Calculated properties

InAlP2 (P-4m2), Sc on Al's site / DD-RSH-CAM / distance from the Sc atom to its nearest neighbour, P (charge 0) 2.53 Å / displacement of the Sc atom from the lattice site (charge 0) 0.01 Å